Simulation summary

Compound	Space group	Method	Remark	Result
Sc4TiN5	I4/mmm	PBEsol+DMFT at 600 K, paramagnetic	-	DMFT mass renormalization 1.09; DMFT electronic specific heat coefficient per formula unit 3.9 mJ/(mol K²); instantaneous local moment (DFT+DMFT) 1.357 μ_B; long-time μ_loc (DMFT) 0.07 μ_B; DMFT-calculated electronic gap of the paramagnet 0.0 eV
tetragonal tungsten bronze Ba3Ta5O15	-	PBEsol+DMFT at 600 K, paramagnetic	-	DMFT mass renormalization 1.08; DMFT electronic specific heat coefficient per formula unit 7.6 mJ/(mol K²); instantaneous local moment (DFT+DMFT) 1.323 μ_B; long-time μ_loc (DMFT) 0.08 μ_B; DMFT-calculated electronic gap of the paramagnet 0.0 eV
LiNb2O5	Cmcm, No. 63	PBEsol+DMFT at 600 K, paramagnetic	-	DMFT mass renormalization 1.29; DMFT electronic specific heat coefficient per formula unit 3.9 mJ/(mol K²); maximum instantaneous local moment along a single axis (DMFT) 1.41 μ_B; max. long-lived local moment mz (DMFT, PM phase) 0.15 μ_B; DMFT-calculated electronic gap of the paramagnet 0.0 eV
Cr3GaN	P-4m2	PBEsol+DMFT at 600 K, paramagnetic	-	DMFT mass renormalization 3.47; DMFT electronic specific heat coefficient per formula unit 47.4 mJ/(mol K²); instantaneous local moment (DFT+DMFT) 2.731 μ_B; long-time μ_loc (DMFT) 1.88 μ_B; DMFT-calculated electronic gap of the paramagnet 0.0 eV
Ba3Ti2O6	I4/mmm, No. 139	PBEsol+DMFT at 600 K, paramagnetic	-	DMFT mass renormalization 1.47; DMFT electronic specific heat coefficient per formula unit 17.2 mJ/(mol K²); instantaneous local moment (DFT+DMFT) 1.303 μ_B; long-time μ_loc (DMFT) 0.29 μ_B; DMFT-calculated electronic gap of the paramagnet 0.0 eV
HgTi3N2	P63/mmc	PBEsol+DMFT at 600 K, paramagnetic	-	DMFT mass renormalization 1.19; DMFT electronic specific heat coefficient per formula unit 4.8 mJ/(mol K²); instantaneous local moment (DFT+DMFT) 1.54 μ_B; long-time μ_loc (DMFT) 0.08 μ_B; DMFT-calculated electronic gap of the paramagnet 0.0 eV
Ba3Ru2O7	I4/mmm, No. 139	PBEsol+DMFT at 600 K, paramagnetic	-	DMFT mass renormalization 2.79; DMFT electronic specific heat coefficient per formula unit 72.0 mJ/(mol K²); instantaneous local moment (DFT+DMFT) 1.863 μ_B; long-time μ_loc (DMFT) 1.26 μ_B; DMFT-calculated electronic gap of the paramagnet 0.0 eV
TmCu3Ni4O12	Im-3, No. 204	PBEsol+DMFT at 600 K, paramagnetic	4f moments left out; 4f levels left out	DMFT mass renormalization 1.90; DMFT electronic specific heat coefficient per formula unit 46.6 mJ/(mol K²); maximum instantaneous local moment along a single axis (DMFT) 1.33 μ_B; max. long-lived local moment mz (DMFT, PM phase) 0.47 μ_B; DMFT-calculated electronic gap of the paramagnet 0.0 eV
Ru2O5	C2/c, No. 15	PBEsol+DMFT at 600 K, paramagnetic	-	DMFT mass renormalization 1.32; DMFT electronic specific heat coefficient per formula unit 12.2 mJ/(mol K²); instantaneous local moment (DFT+DMFT) 1.711 μ_B; long-time μ_loc (DMFT) 0.35 μ_B; DMFT-calculated electronic gap of the paramagnet 0.0 eV
Ti6ON5	C2/m	r2SCAN+DMFT at 600 K, paramagnetic	-	DMFT mass renormalization 1.22; DMFT electronic specific heat coefficient per formula unit 15.4 mJ/(mol K²); instantaneous local moment (DFT+DMFT) 1.436 μ_B; long-time μ_loc (DMFT) 0.11 μ_B; DMFT-calculated electronic gap of the paramagnet 0.0 eV
ZrMoN2	Pnma, No. 62	r2SCAN+DMFT at 600 K, paramagnetic	-	DMFT mass renormalization 1.06; DMFT electronic specific heat coefficient per formula unit 2.6 mJ/(mol K²); instantaneous local moment (DFT+DMFT) 1.674 μ_B; long-time μ_loc (DMFT) 0.08 μ_B; DMFT-calculated electronic gap of the paramagnet 0.0 eV
BaVO3	Pm-3m	PBEsol+DMFT at 600 K, paramagnetic	-	DMFT mass renormalization 1.70; DMFT electronic specific heat coefficient per formula unit 8.8 mJ/(mol K²); instantaneous local moment (DFT+DMFT) 1.595 μ_B; long-time μ_loc (DMFT) 0.45 μ_B; DMFT-calculated electronic gap of the paramagnet 0.0 eV